## TaGdO$_4$ (space group P2/c)
GGA-PBEsol results
calculated band gap: 3.48 eV

## Mg$_3$H$_4$O$_5$ (space group P-3m1), +2.4% uniaxial strain along [1-100], other dimensions held
PBEsol+D3 results
calculated band gap: 3.81 eV

## Pt$_3$Co$_5$Ni$_2$ (space group P3m1)
PW91 results
calculated band gap: 0.00 eV

## ZnHg$_2$MgSe$_4$ (space group C2)
LAK results
calculated band gap: 1.03 eV

## fluorite CdF$_2$
HSE06@PBE results
calculated band gap: 5.12 eV
lab value: band gap 8.0 eV (approximate value)

## Zn$_4$SnS$_5$ (space group I-4m2)
B3LYP results
calculated band gap: 2.08 eV

## GaScN$_2$ (space group P4/mmm)
HSEsol results
calculated band gap: 0.36 eV

## Ti$_3$TaN$_4$ (space group P-3m1)
RPBE results
calculated band gap: 0.00 eV

## HfZrSiGe (space group Pm), -2% biaxial strain in the (001) plane
DFT-LDA results
calculated band gap: 0.00 eV

## TaZrC$_2$ (space group R-3m), +2.4% uniaxial strain along [0001]
rev-vdW-DF2 results
calculated band gap: 0.00 eV

## anatase TiO$_2$ (space group I4$_1$/amd), -1.5% uniaxial strain along [001]
GW (G₀W₀@PBEsol) results
calculated band gap: 3.54 eV
lab value: unstrained TiO2 (anatase, I41/amd): band gap 3.2 eV (bulk value)

## MgCaLi$_2$AsPO$_8$ (space group P3)
GGA-PBEsol results
calculated band gap: 4.33 eV

## BiLiO$_3$ (space group R-3c)
HSE06@PBE results
calculated band gap: 1.69 eV
lab value: BiLiO3 (Pccn): optical gap 1.8 eV (diffuse reflectance)

## Al$_3$YLa$_2$O$_9$ (space group Cmmm), at 3 GPa
PBE0@PBE results
calculated band gap: 5.72 eV

## tetragonal TiBaO$_3$
GW (G₀W₀@PBE) results
calculated band gap: 3.30 eV
lab value: band gap 3.25 eV

## LaH2F (space group P6/mmm), +1.6% uniaxial strain along [11-20], other dimensions held
WC results
calculated band gap: 2.36 eV